Calculated properties

Calculations on atomically adsorbed iodine on F-covered Mo3Si(110) (Si-terminated, initial F coverage 14.8 per nm²) (slab cell with a surface area of 1.35 nm²) with rev-vdW-DF2 (remark: the surface itself rearranges; the layer has a lower arrangement that the search missed; may include a further rebuilding of the surface) yield a smallest bond length between I of the adsorbate and Mo of the surface of 2.78 Å and a smallest bond length between I of the adsorbate and Si of the surface of 3.00 Å.